Crystal	Space group	Method	Result
rhombohedral KNa4I5	R-3m	HSE06	computed energy band gap 4.64 eV
hexagonal MgPd2In3	P6/mmm	GGA-PBEsol	E_form -0.22 eV atom⁻¹